DFT results

We ran MACE-MPA-0 (machine-learned potential) on rhombohedral PtCo3Si4 (space group R3) and found that its bulk elastic modulus is 229 GPa.